Calculated properties

crystal; symmetry; case; theory; result
WZnAl₂; I-4m2, No. 119; external pressure of 5 GPa; PET-MAD-S 1.6 (machine-learned potential); volume 14.1 Å³ per atom
Ta₂Si; I4/mcm, No. 140; (001) in-plane biaxial strain of -3%; HSE; lowest optical phonon at the zone centre (negative if imaginary) 65.25 cm⁻¹
ordered Mg₀.₂₅Hg₀.₁₂₅Zn₀.₆₂₅Te; P3m1, No. 156; -; SG4; theoretical smallest direct gap 0.674 eV
Hf2TaReS4Se4; C2/m; -; r2SCAN+D3(BJ); volume 21.4 Å³ per atom
Cd3ZnSe3Te; Cm; +0.75% uniaxial strain along [100]; HSE; "lattice constant a 16.19 Å; lattice constant b 4.321 Å; lattice constant c 7.533 Å; density 5.485 g/cm³; mean distance to the nearest neighbour 2.600 Å; shortest distance from Te to its first shell of neighbours 2.649 Å"
ordered Cd₀.₄Zn₀.₆S₀.₄Se₀.₆; R3m, No. 160; (11-20) in-plane biaxial strain of +2%; r2SCAN+D4; volume 24.0 Å³ per atom
Sc₈In; I4/mmm, No. 139; -; r2SCAN+SOC; density of states within about 0.4 eV of the Fermi level 1.568 states/eV per atom
BaNiBr₆; R-3m, No. 166; -; HSE; bulk modulus 10 GPa